indium phosphide (InP), phosphorus-site sulfur by HSE06 (remark: this method missed its lab check) → most positive thermodynamically stable charge state 1 e, lowest thermodynamically stable charge state 0.00 e
SiCl4 adsorbed on α-quartz SiO2(10-10) with 7.6 vicinal silanols per nm², coverage 0.76 per nm², intact by RPA@PBEsol//r2SCAN+rVV10 (remark: not checked against measurements) → binding energy to the surface (negative if bound) -0.27 eV
amorphous InGaZnO4 with one O atom replaced by F, O site, original bond lengths Ga–O 1.85 Å, Zn–O 2.05 Å, In–O 2.16 and 2.55 Å by r2SCAN (remark: a learned potential made the glass; not checked against measurements; one site in one model) → incorporation energy of ½F2 into the O vacancy (initial charge 0, final charge +1, Fermi energy at the CBM, negative if exothermic) -5.07 eV, incorporation energy of ½F2 into the O vacancy (initial charge +2, final charge +1, Fermi energy at the CBM, negative if exothermic) -4.58 eV
clean Si(001)-2×1, band of the Ge-Si stretch of SiH bonded to two Cl and Ge (mixed with the motion of the slab's own bonds; one mode per cell) at the reacting site after the step SiH2Cl2(g) → SiHCl2* + H* (at the two atoms of one dimer (bare Si and bare Ge)), 2.4 nm² cell by rev-vdW-DF2 (remark: the product may have lower forms) → average bond length for the stretching mode 2.372 angstrom
aqueous conversion of [Ti(C6H5O)(OH)3(H2O)] (trigonal bipyramidal, singlet, ligand bound by 1 phenolic O) to [Ti(C6H5O)(OH)3] (tetrahedral, singlet, ligand bound by 1 phenolic O), balanced by liquid water; ligand, in any protonation state: phenolate by ωB97M-V/SMD//B3LYP-D4 with 12 explicit outer waters and a learned potential's vibrations (remark: not checked against measurements; unsure by about 10 kJ/mol) → standard Gibbs free energy change at 25 °C 26.0 kJ mol⁻¹
the first intermediate in the aqueous oxidation of the Ge-Si bond of GeHF2-SiH3 (a cluster model of SiGe) by HO2⁻, 3 further explicit waters, etchant at 1 mol/L, multistep oxidation; at this point: adduct by B3LYP-D4/C-PCM → Ge-Si bond distance (bond to the leaving group) 2.391 angstrom, Ge–O bond distance (new bond) 1.880 angstrom, angle of the new bond relative to the bond to the leaving group 116 deg
gas-phase reaction MoHI3 → MoI2 + HI by transition-state theory on r2SCAN-D4//ωB97M-V (remark: not checked against measurements; the products need a change of spin) → log10 of the high-pressure-limit unimolecular rate constant k∞ in s⁻¹ at 200 °C -13.9, log10 of the high-pressure-limit unimolecular rate constant k∞ in s⁻¹ at 300 °C -9.0, log10 of the high-pressure-limit unimolecular rate constant k∞ in s⁻¹ at 400 °C -5.5
gaseous ZnEtF, name: ethylfluorozinc by PBE0-D3(BJ)//ωB97X-D3(BJ) (remark: not checked against measurements; the ion is at best metastable) → negative-ion vertical detachment energy 0.94 eV
bare Ir(111), O atom (bonded to H and C) of intact adsorbed EtCOOH, coverage 0.98 per nm² by PBEsol ΔSCF on r2SCAN+rVV10 geometries (remark: its lab check passed, but had no case like this) → O 1s core-electron binding energy (CEBE) from EF on a scale anchored to one measured line 533.00 eV
amorphous HfO2 with 6.7 OH/nm², reaction Hf(OtBu)4 → Hf(OtBu)3* + OtBu* (Hf(OtBu)4 = tetrakis(tert-butoxo)hafnium), 2.39 nm² supercell, gas pressure 10 Pa by transition-state theory on ωB97M-V//r2SCAN+rVV10 (remark: r2SCAN+rVV10 missed its lab check on sticking probabilities; a higher saddle may lie on the way; an approximate top, which may be no true saddle; one patch of a glass that a learned potential made; the product can fall back, so it assumes a further step that takes 1 s; with estimated vibrations) → log₁₀ of the net reaction rate per surface site (s⁻¹) at 150 °C, side reactions ignored -4.9, log₁₀ of the net reaction rate per surface site (s⁻¹) at 250 °C, side reactions ignored -3.9, log₁₀ of the net reaction rate per surface site (s⁻¹) at 350 °C, side reactions ignored -3.8, log₁₀ of the net reaction rate per surface site (s⁻¹) at 450 °C, side reactions ignored -6.1
aqueous transformation of the reactants H2O and Al(OH)2(NHAl(OH)2(H2O))(H2O) into the products Al(OH)2(NH2)(H2O) and Al(OH)3(H2O), 1 M in pure H2O, no dissociation, no explicit solvent waters by LC-ωPBE-D3(BJ)/SMD//B3LYP-D4 (remark: checked against only a few measurements) → reaction free energy at 25 °C -30.0 kJ mol⁻¹
germanium (Ge), substitutional rhenium by DD-RSH-CAM → nearest-neighbour Re–Ge distance, charge state 0 2.42 angstrom, Re dopant offset from the lattice site at q = 0 0.08 angstrom, nearest-neighbour Re–Ge distance, charge state -1 2.38 angstrom, Re dopant offset from the lattice site at q = -1 0.02 angstrom
two-atom system of uncharged Ti and Sn in free space, lowest state found, referenced to the free atoms by scalar-relativistic MP2 (remark: not checked against measurements) → interaction energy at a separation of 0.25 Å 11232.0 eV, interaction energy at a separation of 0.3 Å 7275.9 eV, interaction energy at a separation of 0.35 Å 4901.9 eV, interaction energy at a separation of 0.4 Å 3435.7 eV, interaction energy at a separation of 0.45 Å 2489.0 eV, interaction energy at a separation of 0.5 Å 1855.0 eV
free-standing (01-11) film of 6 cation layers cut from hexagonal (P-3m1) La2O3, Miller indices referred to a 3.9 × 3.9 × 6.1 Å cell, 2×1 surface cell, 3 H2O adsorbed per 55 Å² cell on each surface by one-shot HSE06 on r2SCAN+rVV10 orbitals and geometries (remark: the same calculation in r2SCAN+rVV10 missed its lab check) → specific surface energy (mean of both faces, relative to the crystal and free H2O at 0 K) -0.4 J/m2, mean H2O uptake energy per molecule, relative to the adsorbate-free film (negative if downhill) -1.177 eV
NHN* on Rh(211) by optB88-vdW//rev-vdW-DF2 (remark: the same calculation in rev-vdW-DF2 missed its lab check) → ΔE_form (ref. NH3(g) and H2(g)) 0.91 eV
rutile tin dioxide, tin-site boron, 1×10²⁰ cm⁻³ defects in the -1 charge state, B displaced on relaxation into an interstitial–vacancy-like pair, without phonon–carrier scattering by PBEsol (partly with r2SCAN force constants) + T-matrix and Boltzmann transport (remark: the same calculation in r2SCAN missed its lab check on dopants that give free carriers; the defect's scattering is probably a little low) → mode-averaged phonon-defect scattering rate at 1.5 THz with only the interatomic force constants (IFCs) perturbed 5.3 ns⁻¹, mode-averaged phonon-defect scattering rate at 2 THz with only the interatomic force constants (IFCs) perturbed 23 ns⁻¹, mode-averaged phonon-defect scattering rate at 3 THz with only the interatomic force constants (IFCs) perturbed 120 ns⁻¹, mode-averaged phonon-defect scattering rate at 4 THz with only the interatomic force constants (IFCs) perturbed 150 ns⁻¹, mode-averaged phonon-defect scattering rate at 6 THz with only the interatomic force constants (IFCs) perturbed 150 ns⁻¹, mode-averaged phonon-defect scattering rate at 8 THz with only the interatomic force constants (IFCs) perturbed 140 ns⁻¹
CaF2 (111) surface, reaction Ca(hfac)* + F* → Ca vacancy + CaF(hfac)(g) at a top Ca atom (originally bonded to 7 F), 1.52 nm² surface cell by HSE06-D3(BJ)//r2SCAN+rVV10 (remark: not checked against measurements) → desorption energy of the etching product 5.48 eV
F_N in the TiN(001)–m-HfO2(010)–TiN(001) capacitor stack, outermost electrode layer at interface 1, site coordinated by 5 Ti, 9.4×10¹³ cm⁻² by PBEsol (remark: one site in one model; not checked against measurements) → E_form (EF = electrode Fermi level, μ referenced to molecular F2 and N2) -1.40 eV
aqueous [Ru(C2H3N3)(H2O)5]³⁺ ion, octahedral, doublet, ligand bound by 1 ring N, protonated at ring N; ligand, in any protonation state: 1,2,3-triazole by B3LYP-D4/C-PCM with 12 explicit outer waters → mean ruthenium–ring nitrogen bond length 2.036 angstrom, mean Ru–O(H2O) bond length 2.062 angstrom, number of H-bonds donated to outer-shell waters 10, hydrogen-bond number NHB (donor: outer waters, acceptor: solute) 0.00
the reaction Mo((CH3)3CN)2Cl2(g) + chd(g) → Mo(s) + C6H6(g) + 2 CH3C(CH3)NH(g) + C2H4(g) + 2 HCl(g), chd: 1,3-cyclohexadiene by r2SCAN+rVV10//rev-vdW-DF2 (remark: this method missed its lab check, putting depositions too far uphill) → electronic reaction energy ΔEr 3.31 eV, reaction free energy ΔG(T = 200 °C, pi = 1 bar for each gas) 0.02 eV, reaction free energy ΔG(T = 300 °C, pi = 1 bar for each gas) -0.59 eV, reaction free energy ΔG(T = 400 °C, pi = 1 bar for each gas) -1.19 eV
an isolated pair of neutral Cl and V atoms, lowest electronic state found, relative to the separate atoms by scalar-relativistic MP2 (remark: not checked against measurements; less sure, as one determinant describes the pair poorly) → interaction energy at a separation of 0.5 Å 831.4 eV, interaction energy at a separation of 1.5 Å 5.013 eV, interaction energy at a separation of 1.6 Å 1.509 eV, interaction energy at a separation of 1.8 Å -2.115 eV, interaction energy at a separation of 2 Å -3.727 eV
surface decomposition of AlFI2* to AlI2* + F* on the Al termination of Al3Ta(110) by rev-vdW-DF2 (remark: this method puts whole depositions too far uphill) → ΔE of reaction with adsorbates at infinite separation 0.65 eV
silver (Ag) [Fm-3m, #225], substitutional W on the Ag site at the maximum of the generalized stacking fault energy (GSFE) curve for 1/6[11-2] slip on the (111) plane by RPBE on r2SCAN geometries (remark: not checked against measurements) → segregation energy at the site closest to the fault plane (negative = bound) 0.072 eV, segregation energy at the lowest-energy site near the fault (negative = bound) 0.001 eV
Ca2MgPt2 [Immm, #71], J ⟂ [1-11] within the (110) surface plane, single crystal, Fuchs-Sondheimer-type diffuse surfaces with p = 0 by r2SCAN + a Boltzmann size-effect model (remark: not checked against measurements; its bulk resistivity comes from a calculation that missed its lab check) → electrical resistivity as a 5 nm thin film at 295 K 25.3 μΩ cm, electrical resistivity as a 10 nm thin film at 295 K 17.9 μΩ cm, electrical resistivity as a 20 nm thin film at 295 K 13.9 μΩ cm
gaseous [CaI2]2 by PBE0-D3(BJ) → permanent dipole moment 10.94 D, HOMO level -6.65 eV, computed HOMO–LUMO gap 4.28 eV, zero-point vibrational energy 8.7 kJ mol⁻¹, standard molar entropy at 298 K 479 J/(mol K), ω of the strongest IR band (harmonic) 209 cm-1
non-crystalline In–Ga–Zn oxide with [In]:[Ga]:[Zn] = 5:1:3, O atom (bonded to 1 In and 3 Zn; 2.95 Å from the defect) at interstitial H (charge +1; as a hydroxyl; nearest metals Zn at 2.6 Å, In at 2.8 Å, Zn at 2.8 Å, In at 2.9 Å and Ga at 3.0 Å) by r2SCAN (remark: such values missed their lab check; a learned potential made the glass; includes a lasting rearrangement of the glass) → ¹⁷O quadrupolar coupling constant C_Q 1.80 MHz, quadrupolar asymmetry 0.83
Sn at the coincidence-site interface formed by Cu(111) and wurtzite-type AlN(000-1) with N termination, 1 solute per 0.72 nm², 13:9 surface unit cell match, twist angle 13.9°, AlN strain -2.2% and -2.2% by PBEsol (remark: not checked against measurements; an idealized interface, with no sites tried inside the AlN) → segregation energy at the most stable site, relative to a substitutional site in bulk Cu (negative = favorable segregation) -0.95 eV
w-AlN:Er with Er at 33.3% of cation sites, cell and ions relaxed to zero stress, single Al32Er16N48 SQS cell by r2SCAN+rVV10 → open-circuit longitudinal sound velocity along the c axis 6.77 km/s
SiF(CH3)3* on W(110) by optB88-vdW//rev-vdW-DF2 (remark: the same calculation in rev-vdW-DF2 missed its lab check) → ΔE_ads (negative for stable adsorption) -0.64 eV, formation energy referenced to gas-phase CH4, SiH4, HF and H2 -1.41 eV
HfSiO4 [I41/amd], vacancy of O next to a vacancy of O, charge -3, spin 1/2, about C1 symmetry, nucleus: Si with 4 O at 1.59 to 1.64 Å, 3.21 Å from the atom with the most spin by HSE06 (remark: the isotropic part lacks core polarization) → isotropic hyperfine constant a(²⁹Si) -21.0 MHz, ²⁹Si anisotropic hyperfine parameter b (with A∥ = a + 2b) -1.28 MHz
amorphous In-Zn oxide (In:Zn = 1:3), H atom (neighbours Zn at 1.85 Å (which has 4 O), Zn at 1.98 Å (4 O), In at 2.35 Å (5 O); nearest O at 2.22 and 2.36 Å) with the most spin in its sphere at interstitial H (charge 0; as H on metal; nearest metals Zn at 1.8 Å, Zn at 2.0 Å, In at 2.3 Å, In at 3.0 Å and Zn at 3.1 Å) by HSE06 on r2SCAN geometries (remark: a learned potential made the glass; the structure isn't a minimum in HSE06; this form is never the stable one in HSE06) → isotropic hyperfine coupling a_iso(¹H) 945 MHz, ¹H hyperfine coupling tensor principal component (smallest in magnitude) 941 MHz, second-strongest principal hyperfine coupling to the hydrogen-1 nucleus 946 MHz, principal ¹H hyperfine coupling constant of greatest magnitude 950 MHz
Σ5 (210) symmetric tilt grain boundary about the [001] axis in L12 Al3Sc, with Mg substituting for Al, solute coverage of 2.68 nm⁻² by PBEsol + Landauer transport (remark: the same calculation in r2SCAN missed its lab check on pure metals' clean boundaries; may not be converged) → excess specific resistance relative to the clean boundary 0.26 fΩ m², specific resistance (resistance × area) 1.74 fΩ m², 1 − T̄ (T̄ = mean electron transmission probability) 50.2 %, ballistic Landauer conductance per unit area 0.2881 ×10¹⁵ S/m²